First-principles data

When Tl2Sc2NpS6 (space group C2/m, No. 12) is calculated with r2SCAN+rVV10, the formation energy per atom is -1.65 eV atom⁻¹.